Na2CuAg3Cl6 [C2], (100) plane strained biaxially by -3.6%, remaining dimensions unchanged | HSE06 | calculated minimum direct energy gap: 2.700 eV